Simulation summary

crystal & space group & theory & result \\
\hline
ScZr₂Se₄ & Cmmm & r²SCAN & solar-weighted absorptance of a planar surface 49 %; plasmonic quality factor −ε_1/ε_2 at 633 nm 0.08; 633 nm reflectivity 27 %; VLT of a 10 nm film 71 % \\
YMg2Ni & Cmcm & r²SCAN & solar-weighted absorptance of a planar surface 30 %; plasmonic quality factor −ε_1/ε_2 at 633 nm 0.73; 633 nm reflectivity 69 %; visible light transmission (VLT) at 10 nm film thickness 25 %; reflectance difference between polarizations at 633 nm 10 points; ⟨ε_2^inter⟩ (λ = 800–2500 nm) 49.1 \\